Calculated properties

| formula | space group | case | theory | result |
|---|---|---|---|---|
| β-GaAlO3 | - | -3% isotropic strain within the (001) plane | GGA-PBEsol | distance from oxygen to the furthest atom in its first coordination sphere 2.026 Å; (001) out-of-plane strain 2.093 % |
| BaSrTi2O6 | No. 25 | under uniaxial strain of +0.8% in the [001] direction | r²SCAN | distance from oxygen to the furthest atom in its first coordination sphere 2.118 Å |
| SrTiO2Se | No. 25 | pressurized to 5 GPa | DFT-LDA | distance from oxygen to the furthest atom in its first coordination sphere 1.915 Å; ΔV/V0 -6.553 % |
| WNb2VO8 | No. 6 | under uniaxial strain of -3% in the [100] direction | GGA-PBEsol | distance from oxygen to the furthest atom in its first coordination sphere 2.066 Å; ⟨ε⊥⟩ 1.158 % |
| fergusonite YNbO4 | C2/c | -1.6% uniaxial strain along [100] | GGA-PBEsol | distance from oxygen to the furthest atom in its first coordination sphere 1.940 Å; ⟨ε⊥⟩ 0.544 % |
| ordered W0.75Mo0.25O3 | No. 47 | - | GGA-PBE | distance from oxygen to the furthest atom in its first coordination sphere 1.915 Å |
| α-Bi2SeO5 | No. 39 | -1.5% isotropic strain within the (100) plane | r2SCAN+D3(BJ) | distance from oxygen to the furthest atom in its first coordination sphere 2.430 Å; (100) out-of-plane strain 1.338 % |
| Pb3ZrSn2O9 | Pmm2 | +1% biaxial strain in the (001) plane | r²SCAN | distance from oxygen to the furthest atom in its first coordination sphere 2.164 Å; (001) out-of-plane strain -0.808 % |